| crystal | space group | system | functional | formation enthalpy [eV] |
|---|---|---|---|---|
| SnHf₂GeO₈ | Cmm2, No. 35 | neutral Sn antisite on the Ge site (SnGe), 48-atom cell, from the pure elements | r2SCAN | -0.34 |
| cesium manganese chloride | Pm3̄m, No. 221 | neutral H interstitial defect (Hᵢ), 30-atom cell, from the pure elements | PET-OMat-S (machine-learned potential) | 1.37 |